1. monoclinic HfO2 [P21/c], Si on Hf's site next to Zr on Hf's site, charge -1, spin 1/2, about C1 symmetry, nucleus: Hf with 7 O at 2.03 to 2.24 Å, 3.46 Å from the atom with the most spin: r2SCAN on HSE06 geometries N↑ − N↓ in the atom's Voronoi cell 0.010 electrons
2. HfZrO4 [Pc, #7], (W_Hf–V_Hf) defect complex, polar orthorhombic phase, Hf and Zr in alternate (001) planes, charge -3, spin 1/2, about C1 symmetry, nucleus: Hf with 7 O at 2.07 to 2.21 Å, 3.75 Å from the atom with the most spin: DD-PBE0 on HSE06 geometries N↑ − N↓ in the atom's Voronoi cell 0.002 electrons
3. 4H-SiC, (Ga_Si–O_i) defect complex, 4H polytype, charge 0, spin 1/2, on the quasi-cubic site of Si, about Cs symmetry, nucleus: Si with 4 C at 1.86 to 1.89 Å, 4.46 Å from the atom with the most spin, mean of 2 alike: DD-PBE0 on HSE06 geometries N↑ − N↓ in the atom's Voronoi cell 0.008 electrons
4. Si, (N_Si–Se_Si) defect complex, charge 0, spin 1/2, about C3v symmetry, nucleus: Si with 4 Si at 2.36 Å, 5.88 Å from the atom with the most spin, mean of 6 alike: DFT-HSE06 (remark: the cell is far too small for this state; sensitive to the k-mesh) N↑ − N↓ in the atom's Voronoi cell 0.007 electrons, s-orbital spin population in the atom's PAW sphere 0.002 electrons, spin-up minus spin-down p occupation in the atom's PAW sphere 0.001 electrons